{"formula": "Ba5Pb3", "sg": "P6_3/mcm", "xc": "r2SCAN+rVV10", "largest atomic moment [μB]": 0.19, "magnetisation [T]": 0.05, "size of the spin polarisation at Fermi level [%]": 50, "lead of parallel spins over the best other order [meV per magnetic atom]": 4.2}
{"formula": "Be2NiRhTa2", "sg": "Cmcm", "case": "(021) slab, spin-paired calculation", "xc": "r²SCAN", "surface energy [J/m2]": 2.47}
{"formula": "Mg35Se", "sg": "Pm", "xc": "r²SCAN", "density [g/cm³]": 1.90, "energy above competing phases [meV/atom]": 61, "cohesive energy [eV/atom]": 1.76, "states at Fermi level [per eV per atom]": 0.36}
{"formula": "Al2BeC2", "sg": "P1", "xc": "PBEsol", "shear modulus [GPa]": 137, "Young's modulus [GPa]": 324}
{"formula": "Bi3Cl7S", "sg": "P3m1", "xc": "r2SCAN+D4", "shear modulus [GPa]": 7, "Young's modulus [GPa]": 19}
{"formula": "Ba5Pa4O15", "sg": "P-3c1", "xc": "r²SCAN", "bulk modulus [GPa]": 96}
{"formula": "Ca5Mg4O24V6", "sg": "C2", "xc": "HSE06", "net moment [μB/atom]": 0.00}
{"formula": "BiSbSe3", "sg": "Pnma", "xc": "HSE06+D3", "net moment [μB/atom]": 0.00}
{"formula": "Nb2O6V", "sg": "P4_2/mnm", "xc": "r²SCAN", "net moment [μB/atom]": 0.00}
{"formula": "Ga3La3O12Y2", "sg": "Ia-3d", "xc": "r²SCAN", "volume [Å³/atom]": 14.1}
{"formula": "N5Tb4Zr2", "sg": "P3m1", "xc": "r²SCAN", "density [g/cm³]": 8.79, "energy above competing phases [meV/atom]": 42, "states at Fermi level [per eV per atom]": 0.24}
{"formula": "ClCuIr2P2", "sg": "I4/mmm", "xc": "r²SCAN", "energy of formation [eV/atom]": -0.54}